{"formula": "HfVCo4", "sg": "F-43m", "case": "neutral V vacancy, 24-atom cell", "xc": "optB86b-vdW", "remark": "doubtful: the run may have ended in a false, metastable or unconverged electronic or spin state", "density of states within about 0.4 eV of the Fermi level [states/eV per atom]": 1.555, "spin polarisation near the Fermi level [%]": -1.17, "net spin moment of the cell [μB]": 0.442, "largest spin moment on one atom [μB]": 0.087}
{"formula": "SrCaSi₄", "sg": "I4̄m2", "case": "Mg on the Ca site (Mg_Ca), 1 out of 5", "xc": "r²SCAN", "density of states within about 0.4 eV of the Fermi level [states/eV per atom]": 0.278}